With PET-OMat-S (machine-learned potential), we obtain for hexagonal Al1 H1 K1 P1 (P6_3mc) a minimum optical phonon frequency ω_min at the Γ point (imaginary modes negative) of 74.27 cm-1. With vdW-DF-cx, we obtain for RbZnAs (P63/mmc) a minimum optical phonon frequency ω_min at the Γ point (imaginary modes negative) of 31.63 cm-1. With PBEsol, we obtain for MgCu2GeTe3Se (Cm) (on the lattice of MgCu2SiTe3Se) a minimum optical phonon frequency ω_min at the Γ point (imaginary modes negative) of 37.90 cm-1. With MACE-MPA-0 (machine-learned potential), we obtain for rhombohedral B2 Ca1 O6 Zr1 (R-3c) a minimum optical phonon frequency ω_min at the Γ point (imaginary modes negative) of 57.66 cm-1. Calculations on rhombohedral Al3 B4 N1 P6 (R3m) with PBEsol yield a minimum optical phonon frequency ω_min at the Γ point (imaginary modes negative) of 60.73 cm-1. Calculations on trigonal ordered Ga0.625In0.375N (P3m1) with MACE-MPA-0 (machine-learned potential) yield a minimum optical phonon frequency ω_min at the Γ point (imaginary modes negative) of 39.78 cm-1. With MACE-MPA-0 (machine-learned potential), we obtain for TiMo2Nb3C3 (R3) a minimum optical phonon frequency ω_min at the Γ point (imaginary modes negative) of 136.8 cm-1. With PET-OMat-S+D3(BJ) (machine-learned potential), we obtain for tetragonal ordered AlP0.4Sb0.6 (I-4m2) a minimum optical phonon frequency ω_min at the Γ point (imaginary modes negative) of 53.02 cm-1. Calculations on rhombohedral Be2 Pb3 S5 (R-3m) with PBEsol yield a minimum optical phonon frequency ω_min at the Γ point (imaginary modes negative) of -139.6 cm-1. Calculations on orthorhombic ordered In0.25Ga0.75P0.5Sb0.5 (Amm2) with r2SCAN yield a minimum optical phonon frequency ω_min at the Γ point (imaginary modes negative) of 48.98 cm-1. Calculations on Rh3PtGa2 (P2/m) (+1% biaxial strain in the (001) plane) with MACE-MPA-0 (machine-learned potential) yield a minimum optical phonon frequency ω_min at the Γ point (imaginary modes negative) of 44.50 cm-1. With r2SCAN, we obtain for tetragonal Cd1 Pb1 Sb4 Sn2 (I-4) (+0.8% (001) biaxial strain) a minimum optical phonon frequency ω_min at the Γ point (imaginary modes negative) of 22.99 cm-1. Calculations on TaRh (Pmma) (on the lattice of MoRh) with r2SCAN (remark: doubtful: differences from other cells or methods may come from unequal k-meshes, smearings or other settings) yield a minimum optical phonon frequency ω_min at the Γ point (imaginary modes negative) of 29.51 cm-1. With HSE06, we obtain for orthorhombic CoB (cobalt monoboride) (Pnma) (+0.8% (001) biaxial strain) a minimum optical phonon frequency ω_min at the Γ point (imaginary modes negative) of 188.4 cm-1. With PET-OMat-S (machine-learned potential), we obtain for rhombohedral F6 Mn1 V1 (R-3) (remark: not the ground state) a minimum optical phonon frequency ω_min at the Γ point (imaginary modes negative) of 60.75 cm-1. Calculations on tetragonal Ag1 Ge3 Sr1 (I4mm) with SevenNet-0 (machine-learned potential) yield a minimum optical phonon frequency ω_min at the Γ point (imaginary modes negative) of 33.85 cm-1. Calculations on ZnIn2SiN4 (I-42m) (on the lattice of ZnIn2GeN4) with HSE06 yield a minimum optical phonon frequency ω_min at the Γ point (imaginary modes negative) of 143.0 cm-1. With PBEsol, we obtain for trigonal O6 Pb1 Ra1 W1 (P312) a minimum optical phonon frequency ω_min at the Γ point (imaginary modes negative) of 33.36 cm-1, an average electronic part of the relative permittivity of 5.023 and a direction-averaged n(0) of 2.241. Calculations on orthorhombic Ag2 Ge1 S4 Sr1 (I222) with r2SCAN yield a minimum optical phonon frequency ω_min at the Γ point (imaginary modes negative) of 53.71 cm-1, a Tr(κ_L)/3 at 300 K of 0.717 W/(m K) and a directionally averaged lattice thermal conductivity at 300 K without isotope scattering of 0.719 W/(m K). Calculations on orthorhombic F5 K1 Zr1 (Immm) with LDA yield a minimum optical phonon frequency ω_min at the Γ point (imaginary modes negative) of -48.48 cm-1. Calculations on tetragonal Co1 Ni1 Zn2 (P4/mmm) with optB88-vdW yield a minimum optical phonon frequency ω_min at the Γ point (imaginary modes negative) of 81.55 cm-1. With LDA, we obtain for rhombohedral Bi1 C1 O3 (R-3m) a minimum optical phonon frequency ω_min at the Γ point (imaginary modes negative) of 45.29 cm-1. With PET-MAD-S 1.6 (machine-learned potential), we obtain for monoclinic Cd1 Pb1 S1 Te1 (Cm) (with the lattice vectors of PbGeSTe) a minimum optical phonon frequency ω_min at the Γ point (imaginary modes negative) of 20.79 cm-1. Calculations on Zr2TaC3 (P-3m1) with r2SCAN yield a minimum optical phonon frequency ω_min at the Γ point (imaginary modes negative) of 107.6 cm-1.